Simulation summary

Q: What does r2SCAN+rVV10 give for ZrSn2Te4 (Pbam)?
A: The calculated band gap is 0.17 eV.

Q: What does r2SCAN+rVV10 give for a neutral Se vacancy in Hg2SeS (P-4m2) (Se-rich)?
A: The ΔE_f is 1.41 eV.

Q: What does r²SCAN give for a V(Na)^{×} center in monoclinic Na3Li4SrAg2Mg2Te8 (Pm)?
A: The total magnetic moment change ΔM upon vacancy formation is 0.00 μ_B.

Task: estimate the r2SCAN+U result for perovskite calcium ferrate(IV) (Pnma).
Answer: average volume per atom 10.7 Å^3/atom

Task: estimate the r2SCAN+rVV10, against HSE06's band edges result for P on S's site in LuSI (Pmmn) (remark: relaxed again to a c axis 11% shorter than its try's).
Answer: donor ionisation energy (E_C − E_D) 2.86 eV, E_A − E_V 1.10 eV, depth of the defect's deepest level from the nearer band edge 1.10 eV, peak position of the acceptor luminescence band 1.78 eV and classical capture barrier 1.48 eV

Q: What does band alignment in G0W0 (on r2SCAN's bands) give for a (010) slab of orthorhombic HgF2·H2O (Pcca)?
A: The G0W0 ionization potential is 10.56 eV and the G0W0 electron affinity of the most stable surface is 6.77 eV.

Task: estimate the r2SCAN+rVV10 result for trigonal zirconium(IV) oxide (P-3m1).
Answer: K_0 72 GPa
Measurements on ZrO2 (phase not stated) find a bulk modulus of 212 GPa.

Task: estimate the PBEsol result for trigonal sodium thallium hafnium nitride Na2TlHf6N9 (P-31m).
Answer: E_form -1.41 eV/atom

Q: What does r²SCAN give for CsBiMo2O8 (Pccm)?
A: The average volume per atom is 16.9 Å^3/atom.

Q: What does r²SCAN give for hexagonal niobium rhenium nitride NbRe2N2 (P63/mmc) (rich: N)?
A: The E_surf for the lowest-energy termination of the most easily formed face in the N-rich limit is 1.20 J/m2 and the work function Φ for the most stable facet and termination at the N-rich limit is 6.38 eV.

Q: What does r2SCAN+rVV10 give for trigonal cesium niobium mercury phosphide CsNbHg6P13 (P-3)?
A: The E_form is 0.00 eV/atom.

Task: estimate the r²SCAN result for hexagonal mercury hafnium zirconium nitride HgHf2Zr2N3 (P63/mmc).
Answer: K_0 193 GPa